DFT results

Calculations on a pair made of Hf-site Sn and Hf-site Lu in monoclinic HfO₂ (charge 0, spin 1/2, about C1 symmetry, nucleus: Hf with 7 O at 2.00 to 2.32 Å, 2.15 Å from the atom with the most spin) with r2SCAN on HSE06 geometries (remark: the isotropic part lacks core polarization) yield an isotropic component of the ¹⁷⁷Hf hyperfine tensor of -20.1 MHz and a ¹⁷⁷Hf anisotropic hyperfine parameter b (A∥ = a + 2b) of 1.23 MHz. Calculations on a pair made of an O-site vacancy and Hf-site Ti in hafnon (HfSiO₄) (charge +1, spin 1/2, about Cs symmetry, nucleus: Hf with 8 O at 2.11 to 2.27 Å, 3.62 Å from the atom with the most spin) with DD-PBE0 on HSE06 geometries (remark: hardly checked against measurements for such a metal; the isotropic part lacks core polarization) yield an isotropic component of the ¹⁷⁷Hf hyperfine tensor of 8.27 MHz and a ¹⁷⁷Hf anisotropic hyperfine parameter b (A∥ = a + 2b) of 0.42 MHz. With DD-PBE0 on HSE06 geometries, we obtain for a pair made of Al-site Mg and Al-site Hf in theta-Al₂O₃ (charge +1, spin 1/2, on the Al site with 6 O at a mean 1.93 Å and the Al site with 6 O at a mean 1.93 Å, about C1 symmetry, nucleus: Hf with 6 O at 1.96 to 2.16 Å, part of the defect, 4.69 Å from the atom with the most spin) (remark: HSE06, which gave the structure, may spread the hole too far; the isotropic part lacks core polarization) an isotropic component of the ¹⁷⁷Hf hyperfine tensor of -0.08 MHz and a ¹⁷⁷Hf anisotropic hyperfine parameter b (A∥ = a + 2b) of 0.03 MHz. With r2SCAN on HSE06 geometries, we obtain for a pair made of Hf-site Y and Hf-site W in HfZrO₄ (space group Pc) (polar orthorhombic phase, Hf and Zr in alternate (001) planes, charge 0, spin 1/2, about C1 symmetry, nucleus: Hf with 7 O at 2.08 to 2.22 Å, 3.75 Å from the atom with the most spin) (remark: hardly checked against measurements for such a metal; the isotropic part lacks core polarization) an isotropic component of the ¹⁷⁷Hf hyperfine tensor of 1.59 MHz and a ¹⁷⁷Hf anisotropic hyperfine parameter b (A∥ = a + 2b) of 0.25 MHz. Calculations on a pair made of La-site Hf and La-site Hf in hexagonal La₂O₃ (space group P3̄m1) (charge +1, spin 1/2, about C1 symmetry, nucleus: Hf with 6 O at 2.10 to 2.15 Å, part of the defect, 3.96 Å from the atom with the most spin) with DD-PBE0 on HSE06 geometries (remark: this charge is never the stable one; the isotropic part lacks core polarization) yield an isotropic component of the ¹⁷⁷Hf hyperfine tensor of 17.9 MHz and a ¹⁷⁷Hf anisotropic hyperfine parameter b (A∥ = a + 2b) of 0.52 MHz.